Calculated properties

AM05 predicts that SnGe2SiTe8 in P-4 has a computed bandgap energy of 0.20 eV.
hybrid DFT (HSE06) gives the (100) surface of IrCu in P4/nmm (10.8 Å film) a computed bandgap energy of 0.00 eV.
hybrid DFT (HSE06) predicts that a ZrGe2O6(10-11) slab in P-31m (12.4 Å thin film) has a computed bandgap energy of 5.02 eV.
hybrid DFT (HSE06) predicts that ZrCoSi in Pnma has a computed bandgap energy of 0.00 eV.
hybrid DFT (HSE06) predicts that a NiFe3Mn(110) slab in I4mm (7.9 Å thin film) has a computed bandgap energy of 0.00 eV.
DFT (PBEsol) gives a Ba5O4(101) slab in I4/m (9.3 Å thin film) a computed bandgap energy of 0.00 eV.
HSEsol predicts that a Zn2Ag3Mg3(100) slab in Immm (6.7 Å thin film) has a computed bandgap energy of 0.00 eV.
DFT (PBEsol) predicts that an InCu3Au2(10-10) slab in P-62m (4.2 Å thin film) has a computed bandgap energy of 0.00 eV.